compound, space group, case, theory, remark, result, expt.
PtGaS, P21, -, OFR2, doubtful: the gap is so narrow that the bands may be inverted, CBM effective mass 0.51 mₑ, -
HfSe3, P2_1/m, "selenium-site ruthenium (site 3 of 3), 1 out of 24", r2SCAN, -, calculated energy of the lowest unoccupied state relative to the highest occupied state 0.000 eV, -
WOBr2I2, C2/m, -, vdW-DF-cx, -, electronic DOS in a window of about ±0.4 eV centered on the Fermi energy 0.274 states/eV per atom; Hill shear modulus 24.88 GPa; Young's modulus (Voigt–Reuss–Hill average) 61.56 GPa; ν_H 0.237, -
WRu5Si4, P4/mmm, "ruthenium-site palladium (8-fold site), 10% Pd doping", PBEsol, -, electronic DOS in a window of about ±0.4 eV centered on the Fermi energy 0.360 states/eV per atom, -
Pt2S2SeTe, P2_1/m, "sulfur-site bromine (site 1 of 2), 1 out of 8", SOGGA, doubtful: it includes the strain energy of another functional's geometry, energy of substitution 0.5 eV, -
Y3Ge2Si2, C2/m, "(001) surface, 20.0 Å film", PBEsol, -, electronic DOS in a window of about ±0.2 eV centered on the Fermi energy 0.477 states/eV per atom, -
(0 1 0) Ag2AuGaF6 surface, C2/m, 17.1 Å thick film, HSE06, -, calculated electronic band gap 3.1 eV, -
PtNiF2, R-3m, -, PBEsol+SOC, -, net magnetic moment μ 0.5 μB per atom, -
CdAt2, R-3m, "two-dimensional (2D) nanosheet, 4-layer-thick film", r2SCAN+D3(BJ), -, CBM depth below vacuum 4.0 eV, -
(0 1 0) La2Co2Ge2N surface, C2/m, 5.9 Å thick film, HSE06, doubtful: it includes the strain energy of another functional's geometry, surface energy 1.4 J m⁻², -
Re2SSeTe2, P-1, "two-dimensional (2D) nanosheet, 3-layer-thick film", r2SCAN+D3(BJ), -, calculated electronic band gap 0.9 eV, -
Ru2O5, C2/c, "oxygen-site nitrogen (site 3 of 3), 1 out of 20", MACE-MPA-0 (machine-learned potential), -, energy of substitution 3.0 eV, -
Ge2N2S, Cmc2_1, -, PBEsol, -, atomic volume 16 Å^3/atom, -
Sn2Se3, Cc, -, r2SCAN, -, cell parameter a 7.596 Å; unit cell dimension b 11.86 Å; lattice constant c 7.856 Å, -
WNiIrCo, Ama2, -, MACE-MPA-0 (machine-learned potential), -, Hill shear modulus 132.6 GPa; Young's modulus (Voigt–Reuss–Hill average) 346.7 GPa; highest phonon frequency at q = 0 for the cell used in the calculation 238.8 cm-1; mixing energy relative to WIr2Co and WNi2Co in the Ama2 structure 7.249 meV per atom; ν_H 0.308; polycrystalline P-wave velocity 5.478 km/s, -
SrMgPtGa2, Imm2, -, HSE03, -, electronic DOS in a window of about ±0.2 eV centered on the Fermi energy 0.477 states/eV per atom, -
trirutile-type MgBi2O6, -, "bismuth-site silver, 1 out of 8", HSE06, -, calculated largest eigenvalue gap in the neighborhood of the Fermi level 1.188 eV; calculated energy of the lowest unoccupied state relative to the highest occupied state 1.188 eV, "undoped MgBi2O6 (trirutile, P42/mnm): band gap = 1.61 eV"
(1 0 0) MgZn4S4Se surface, Imm2, 7.7 Å thick film, BEEF-vdW, -, ionization potential 6.2 eV, -
MgO, Fm-3m, "Ga substituting for Mg, 6.25% Ga", HSE06, doubtful, net spin magnetization integrated over the cell 0.999 Bohr magnetons; highest spin magnetic moment among all atomic sites 0.426 Bohr magnetons, -
VRhSb, F-43m, "(110) surface, 8.5 Å film", r2SCAN, -, surface energy 1.2 J m⁻², -
(1 0 0) IrPt3 surface, P4/nmm, 6.9 Å thick film, HSE06, -, calculated electronic band gap 0.0 eV, -
(0 0 1) RbMnO4 surface, Pnma, 11.4 Å thick film, HSE06, -, calculated electronic band gap 3.5 eV, -
CaLa2Pt2, P4/mbm, -, HSE06, -, calculated electronic band gap 0.0 eV, -
(0 1 0) Ir2Ni surface, Immm, 12.9 Å thick film, rev-vdW-DF2, -, calculated electronic band gap 0.0 eV, -